First-principles data

| compound | functional | remark | rate constant kex(25 °C) per path for exchange with a surface atom [s⁻¹] | rate constant kex(100 °C) per path for exchange with a surface atom [s⁻¹] | rate constant kex(250 °C) per path for exchange with a surface atom [s⁻¹] | rate constant kex(400 °C) per path for exchange with a surface atom [s⁻¹] |
|---|---|---|---|---|---|---|
| single W adatom on the Al(111) surface whose outermost layer is one-quarter In | transition-state theory on PBEsol | not checked against measurements; the adatom is metastable, as it's lower once it enters or rearranges the surface; functionals disagree on its spin; the added element's arrangement is assumed; the prefactor is assumed, and may be tenfold off | 26 | 6300 | 3.6e+06 | 1.3e+08 |